Computed values

Within r2SCAN+rVV10, the reaction O-H* + InMe3 → O-InMe2* + CH4 (first ligand exchange) on hydroxylated MgO(111), with 13.1 bridging OH per nm² (0.91 nm² cell) is found to have a length of the new In-O bond in the product of 2.29 Å.